DFT results

NbZn2Al [P4/mmm] was studied in MS-B86bl, where its formation energy per atom equals -0.31 eV per atom.
TaMo2 [Fd-3m] was studied in RPA@r2SCAN, where its formation energy per atom equals 0.06 eV per atom.
Within r2SCAN-L, Sc10Bi5Sb3Te2 [Amm2] (remark: doubtful: it includes the strain energy of another functional's geometry) is found to have a formation energy per atom of -0.94 eV per atom.
Within HSE06 hybrid DFT, ZnWO4 [I4_1/a] is found to have a formation energy per atom of -1.83 eV per atom. As measured, ZnWO4 (P2/c) has a formation enthalpy of -293 kcal/mol (298 K).
Within PET-OMAD-S+D3(BJ) (machine-learned potential), Bi4Te3S3 [Cm] is found to have a formation energy per atom of -0.31 eV per atom.
Within WC, KAu2PSe4 [I222] (remark: doubtful: it includes the strain energy of another functional's geometry) is found to have a formation energy per atom of -0.30 eV per atom.
B5PN2Sb2 [Imm2] was studied in r2SCAN meta-GGA, where its formation energy per atom equals 0.45 eV per atom.
RhTeBr [R3m] was studied in r2SCAN+rVV10, where its formation energy per atom equals -0.64 eV per atom.
MgZnO2 [R-3m] was studied in MACE-MPA-0+D3(BJ) (machine-learned potential), where its formation energy per atom equals -2.23 eV per atom.
Within BLYP, Cd3Zn4SSe6 [Cm] (remark: doubtful: it includes the strain energy of another functional's geometry) is found to have a formation energy per atom of -0.73 eV per atom.
ordered ZnSe0.125Te0.875 [Pmm2] was studied in GGA-PBEsol, where its formation energy per atom equals -0.43 eV per atom.
Within GGA-PBEsol, Ba2AlAgO4 [P4/mmm] is found to have a formation energy per atom of -2.39 eV per atom.
Within DFT-LDA, RuMn2Al3 [P4/mmm] (remark: doubtful: it includes the strain energy of another functional's geometry) is found to have a formation energy per atom of -0.33 eV per atom.
Within HSE06 hybrid DFT, Na2HgSnSSe3 [Cm] (remark: doubtful: it includes the strain energy of another functional's geometry) is found to have a formation energy per atom of -0.70 eV per atom.
MgMn2Cl6 [C2/m] was studied in MS-B86bl (remark: not the ground state; doubtful: it includes the strain energy of another functional's geometry), where its formation energy per atom equals -1.39 eV per atom.
Within GGA-PBEsol, Sr2LaWO6 [C2/m] is found to have a formation energy per atom of -2.85 eV per atom.
Al3S4 [P-43m] was studied in DFT-LDA, where its formation energy per atom equals -0.99 eV per atom.
Within WC, Ti2Pt6B [Fm-3m] is found to have a formation energy per atom of -0.58 eV per atom.
Within r2SCAN meta-GGA, Co4ZnGaN2 [P-6m2] is found to have a formation energy per atom of 0.06 eV per atom.
RhCo7 [P-6m2] was studied in SevenNet-l3i5 (machine-learned potential), where its formation energy per atom equals 0.01 eV per atom.
Mn2Fe5Pd [Imm2] was studied in GGA-PBEsol (remark: not the ground state), where its formation energy per atom equals 0.06 eV per atom.
Within PET-OMat-S (machine-learned potential), Pd5Mg [C2/m] is found to have a formation energy per atom of -0.34 eV per atom.
NbCr3CN3 [P3m1] was studied in GGA-PBEsol, where its formation energy per atom equals -0.60 eV per atom.
Within TM, ScAuAg [I4mm] is found to have a formation energy per atom of -0.54 eV per atom.
Li2LaYS4 [I-4m2] was studied in r2SCAN meta-GGA, where its formation energy per atom equals -2.11 eV per atom.
Ti5Co4Pt [P4/mmm] was studied in optB88-vdW (remark: doubtful: it includes the strain energy of another functional's geometry), where its formation energy per atom equals -0.51 eV per atom.
BaLuCuTe3 [Cmcm] was studied in GGA-PBEsol, where its formation energy per atom equals -1.19 eV per atom.
FeNi5 [P-62m] was studied in GGA-PBEsol, where its formation energy per atom equals -0.04 eV per atom.
Within GGA-PBEsol, cubic Y2O3 [Ia-3] is found to have a formation energy per atom of -3.70 eV per atom. In experiments on it, the formation enthalpy is -1905 kJ/mol (C-type).
Within GGA-PBEsol, ZrNi2Hg3 [P6/mmm] is found to have a formation energy per atom of 0.17 eV per atom.
Within PET-OMAD-S (machine-learned potential), orthorhombic PdGe is found to have a formation energy per atom of -0.52 eV per atom.
Within HSE06 hybrid DFT, MgPt4PdSb [P4/mmm] (remark: doubtful: it includes the strain energy of another functional's geometry) is found to have a formation energy per atom of -0.66 eV per atom.